Calculated properties

Se-doped BAs (F-43m, 5.7×10²⁰ cm⁻³, 1.56% of As sites substituted), neutral dopants in a periodic supercell, undoped r2SCAN lattice parameters, without SOC | HSE06 on r2SCAN geometries (remark: this method missed its lab check) | EF − EV 1.966 eV | electron effective mass from the plasma frequency 0.336 mₑ | unscreened plasma energy ħω_p 1.53 eV
amorphous indium gallium oxide with an atomic In:Ga ratio of 1:5, O atom (bonded to 1 In and 2 Ga; 2.94 Å from the defect) at interstitial H (charge +1; as a hydroxyl; nearest metals Ga at 2.3 Å, Ga at 2.5 Å, In at 2.8 Å, Ga at 2.8 Å and In at 3.3 Å) | HSE06 on r2SCAN geometries (remark: such values missed their lab check; a learned potential made the glass; includes a lasting rearrangement of the glass) | C_Q(¹⁷O) 5.59 MHz
the reaction CH3OH* → CH3* + OH* on Rh(211) precovered with 1.7 (EtCp) per nm², 1.78 nm² cell | rev-vdW-DF2 (remark: this method missed its lab check on clean surfaces' barriers; a lower path, on which other bonds change too, may exist) | forward barrier Ea,fwd, referenced to the adsorbed reactant 1.53 eV | reverse activation barrier from the separately adsorbed products 2.44 eV | ETS relative to the gas-phase reactant 0.77 eV
HfF4(-111), ligand transfer F* + SiCl2(CH3)2 → Cl* + SiFCl(CH3)2, which hands Cl to a top Hf atom (originally bonded to 6 F), periodic surface cell, 1.78 nm² in area | transition-state theory on RPBE//r2SCAN+rVV10 (remark: r2SCAN+rVV10 missed its lab check on barriers) | log10 of the rate per empty site in s⁻¹ for gas-phase reactant at 1 Torr crossing the barrier at 150 °C -18.4 | log10 of the rate per empty site in s⁻¹ for gas-phase reactant at 1 Torr crossing the barrier at 250 °C -15.0 | log10 of the rate per empty site in s⁻¹ for gas-phase reactant at 1 Torr crossing the barrier at 350 °C -12.7
LaF3(0001), ligand transfer F* + TaCl5 → Cl* + TaFCl4, which hands Cl to a top La atom (originally bonded to 9 F), periodic surface cell, 1.33 nm² in area | transition-state theory on r2SCAN+rVV10 (remark: this method missed its lab check on barriers; a higher saddle may lie on the way; a lower path may exist; other bonds change too; the products lie above the transition state; the saddle may be that of another motion) | log10 of the kinetic constant in s⁻¹ for the adsorbed molecule passing over the barrier at 150 °C 4.1 | log10 of the kinetic constant in s⁻¹ for the adsorbed molecule passing over the barrier at 250 °C 5.8 | log10 of the kinetic constant in s⁻¹ for the adsorbed molecule passing over the barrier at 350 °C 6.9
gallium nitride (GaN), cerium dopant on a gallium site (CeGa), defect charge +1, conc. 1E20 cm-3, w/o free-carrier scattering, directional avg. | r2SCAN + T-matrix and Boltzmann transport (remark: this method missed its lab check on dopants that give free carriers; the defect's scattering is probably a little low) | κL reduction at 300 K 63 % | increase in inverse thermal conductivity at 300 K 7.1 m K/kW
am-Ga2O3, Ga atom (bonded to 5 O; 3.74 Å from the defect) at an O vacancy (charge +2; the missing O was bonded to 4 Ga; nearest metals Ga at 2.1 Å, Ga at 2.2 Å, Ga at 2.3 Å, Ga at 2.5 Å and Ga at 3.4 Å) | DFT-r2SCAN (remark: not checked against measurements; a learned potential made the glass; without the cell's charged background, about 0.2 eV higher per unit of positive charge; with the core hole its sign may differ) | Ga 1s binding energy shift in the initial-state approximation, relative to the Ga mean in the pristine film 0.20 eV | Ga 1s binding energy shift in the initial-state approximation, relative to the same atom without the defect 0.21 eV
amorphous indium gallium oxide with an atomic In:Ga ratio of 2:1, O atom (bonded to 4 In; 3.37 Å from the defect) at an O vacancy holding two H (charge +2; as one H on metal and a hydroxyl; the missing O was bonded to 2 In and 2 Ga; nearest metals Ga at 1.9 Å, In at 2.2 Å, In at 2.3 Å, Ga at 3.3 Å and Ga at 3.5 Å) | LAK on r2SCAN geometries (remark: such values missed their lab check; a learned potential made the glass; the sign means little, as η is near 1) | C_Q(¹⁷O) 1.52 MHz